DFT results

Formula & Space group & Case & Theory & Remark & Result \\
\hline
the reaction BO* → B* + O* on Si-terminated NbSi2(10-12) & - & - & harmonic transition-state theory on optB88-vdW//rev-vdW-DF2 & the same calculation in rev-vdW-DF2 missed its lab check on barriers; the surface itself rearranges & log₁₀(k_−1/s⁻¹), reverse step, per site with θ = 1 for each reacting adsorbate, T = 300 °C 0.7 \\
the gas-phase reaction SrEt2 → SrEt + Et & - & - & a collision-limit estimate on ωB97M-V//PBE0-D3(BJ) & not checked against measurements & log10 of the upper-bound first-order rate constant (s⁻¹) in the high-pressure limit at 200 °C -1.1; log10 of the upper-bound first-order rate constant (s⁻¹) in the high-pressure limit at 300 °C 2.4; log10 of the upper-bound first-order rate constant (s⁻¹) in the high-pressure limit at 400 °C 4.8 \\
SiClI3 adsorbed on Si-terminated tetragonal WSi2(112) & - & - & r²SCAN+rVV10//rev-vdW-DF2 & the same calculation in rev-vdW-DF2 missed its lab check on binding energies; an adsorbate has partly split & adsorption free energy in the harmonic approximation at 200 °C and 10 Pa 0.25 eV; adsorption free energy in the harmonic approximation at 300 °C and 10 Pa 0.51 eV; adsorption free energy in the harmonic approximation at 400 °C and 10 Pa 0.76 eV \\
amorphous oxide of In and Zn in the atomic ratio 5:1 & - & O atom (bonded to 3 In and 1 Zn; 3.74 Å from the defect) at interstitial H (charge -1; as a hydroxyl; nearest metals Zn at 2.1 Å, In at 2.5 Å, In at 2.5 Å, In at 2.6 Å and In at 3.2 Å) & r2SCAN & such values missed their lab check; a learned potential made the glass; it may ionize in a larger cell; metals trap two of the electrons, and in HSE06 such forms are almost never as stable as charge +1 & ¹⁷O quadrupole coupling C_Q (eQV_zz/h) -3.05 MHz; asymmetry η$_Q$ of the quadrupole coupling tensor 0.51 \\
aluminum nitride & - & Cl$_{\mathrm{N}}$, q = +2, defect density 1×10²⁰ cm⁻³, without phonon-carrier scattering, orientational average & PBEsol (partly with r²SCAN force constants) + T-matrix and Boltzmann transport & the same calculation in r2SCAN missed its lab check on dopants that give free carriers & phonon thermal conductivity at 300 K with the defect's mass mismatch but unchanged force constants 246 W/m·K \\
cubic aluminum & Fm-3m, cubic & O trapped at a vacancy & r2SCAN & not checked against measurements & log₁₀(N$_{vac}$/N$_{host}$) for a trapped O fraction of 0.5 at T = 100 °C -2.4; log₁₀(N$_{vac}$/N$_{host}$) for a trapped O fraction of 0.5 at T = 400 °C -1.6; log₁₀(N$_{vac}$/N$_{host}$) for a trapped O fraction of 0.5 at T = 800 °C -1.2 \\
MoCl$_5$ on clean α-Al$_2$O$_3$(0001) & - & undissociated, 0.73 molecules/nm² & HSE06-D3//r²SCAN+rVV10 & not checked against measurements; partly dissociated, with a bond stretched by over 18%; at best metastable, as a reacted form is lower in r2SCAN+rVV10; a bond of the surface opens & E$_{ad}$ (negative values indicate attraction to the surface) -3.32 eV \\
gas-phase dissociative attachment (e + Ni(NH$_2$)$_2$ → NH$_2$ + Ni(NH$_2$)⁻) & - & - & CCSD(T)//ωB97X-D3(BJ) & not checked against measurements; a ground state's spin is unsure; an electronic state is unsure & thermochemical reaction threshold ΔE(0 K) 2.68 eV \\
F⁻-induced Si–C bond scission in SiF$_3$–CH$_3$ (low-k SiCOH cluster model) in aqueous solution & - & no further explicit waters, etchant at 1 mol/L, associative path & r²SCAN-D4/SMD//B3LYP-D4 & this method missed its lab check; with so few waters the separated reactants lie too high, so the etchant seems too reactive & relative Gibbs energy of the pre-reactive complex (25 °C, separated reactants as zero) 13.5 kJ/mol; G(adduct intermediate) − G(separated reactants) at 25 °C -88.5 kJ/mol \\
substitutional titanium at the Hf site in the 180° polarization domain wall lying on (100) in Pca2_1 HfO$_2$ & - & with the tetragonal pattern reversed and the polar layers in register, charge 0, defect at (0, 0, 0) of the non-polar parent's cell, one defect per 51 Å² of wall & r²SCAN+rVV10 & - & minimum bond length at Ti in the minimum-energy configuration at the domain wall 1.85 Å; Bader charge of Ti at its most stable site at the domain wall 2.34 e; minimum Ti bond length in the lower-energy domain 1.86 Å; q$_{Bader}$(Ti) in the preferred domain 2.36 e \\
regular In-O bonding site near the all-amorphous interface of Al$_2$O$_3$ on InGaZnO$_4$ & - & 2.0 Å into the amorphous InGaZnO4 from interface 1, total charge 0, reaction: In-O + NH3 → In-NH2 + H-O & r²SCAN + harmonic transition-state theory & one path at one site in one model; the bonds that change differ from those named; an end point may not be fully relaxed; more than one step, with one saddle converged; only H's modes are counted; no tunnelling; not checked against measurements & ratio of forward rate constants for H and D, k$_f$(H)/k$_f$(D), at 125 °C 4.2; ratio of forward rate constants for H and D, k$_f$(H)/k$_f$(D), at 400 °C 2.5 \\
2×1-reconstructed clean Si(001) surface at +3.0% biaxial in-plane strain & - & reaction SiH2Cl2(g) → SiH2Cl* + Cl* (dissociative adsorption; the two halves go to facing atoms of two dimer rows) at whichever two nearby dimer atoms give the lowest path (bare Si and bare Si), 2.51 nm² surface cell & transition-state theory on HSE06-D3(BJ)//r²SCAN+rVV10 & r2SCAN+rVV10 missed its lab check on barriers; a bare dimer is flat rather than buckled in some state; a barrierless path may exist; its electronic state is in doubt; on this stretched face a flat dimer may be lower & base-10 logarithm of the per-site rate (s⁻¹, per free site) of barrier crossing from the gas at 1 Torr and 600 °C 4.4; base-10 logarithm of the per-site rate (s⁻¹, per free site) of barrier crossing from the gas at 1 Torr and 800 °C 4.0; base-10 logarithm of the per-site rate (s⁻¹, per free site) of barrier crossing from the gas at 1 Torr and 1000 °C 3.7 \\